DFT results

## bare Ru(0001) surface, surface Ru atom (bonded to 9 Ru, and to 2 C of the adsorbate; 0.1 Å above the adsorbate-free surface's top heavy atom; one of 2 alike) beside intact adsorbed thiophene, adsorbed at an areal density of 0.99/nm²
RPBE ΔSCF on r²SCAN+rVV10 geometries results
remark: its lab check passed, but had no case like this; at best metastable, as a reacted form is lower
core-level Ru 3d5/2 binding energy (from the Fermi level, calibrated to one measured line): 279.74 eV
core-level Ru 3d5/2 binding-energy shift (relative to the substrate's own line): -0.26 eV